Calculated properties

monoclinic Ca₂YWO₆ in No. 14 by r²SCAN+U and HSE06 → frequency of the strongest IR mode 559 cm-1, intensity of the strongest IR band 1137 km/mol, total infrared absorption intensity 10781 km/mol, maximum polar-mode LO frequency ω_LO 740 cm-1